Na2ZnSiO4 in Pc by r2SCAN+rVV10 => density 3.43 g/cm³, energy above competing phases -18 meV/atom, cohesive energy 4.89 eV/atom [measured: density 3.4 g/cm³ (single crystal)]